- Hf2(CN2)N2 (P-3m1): HSE06 κph at 300 K along the most thermally conductive direction, from the BTE at the HSE06 level 3.29 W/mK
- Ca2LaTaO6 (Pc): HSE06 κph at 300 K along the most thermally conductive direction, from the BTE at the HSE06 level 1.68 W/mK
- BeGeAsP (Cc): HSE06 κph at 300 K along the most thermally conductive direction, from the BTE at the HSE06 level 55.50 W/mK
- Ag2BeSiS4 (I-4), temperature: 300: HSE06 κph at 300 K along the most thermally conductive direction, from the BTE at the HSE06 level 1.79 W/mK, average lattice thermal conductivity without isotope scattering at 300 K from the Boltzmann transport equation using HSE06 1.68 W/mK, Γ_4ph/Γ_total of heat-carrying modes (300 K, BTE, HSE06) 28.4 %, HSE06 BTE mean free path Λ50 at 50% thermal conductivity accumulation at 300 K 28.8 nm, lattice contribution to the a-axis thermal conductivity at 300 K (HSE06 + BTE) 1.79 W/mK, phononic thermal conductivity κph parallel to the crystallographic b axis at 300 K from the BTE at the HSE06 level 1.79 W/mK